{"compound": "Ba5Sb4O15", "space_group": "P-3m1", "method": "GGA-PBEsol", "E_f [eV/atom]": -2.14}
{"compound": "MgCdS2", "space_group": "P4/mmm", "method": "RPA@r2SCAN", "E_f [eV/atom]": -1.28}
{"compound": "ordered Sn0.5Si0.5O2", "space_group": "No. 65", "method": "N12", "E_f [eV/atom]": -2.09}
{"compound": "Pb2 Se1 Sn1 Te2", "space_group": "No. 44", "method": "r2SCAN-L", "remark": "doubtful: it includes the strain energy of another functional's geometry", "E_f [eV/atom]": -0.47}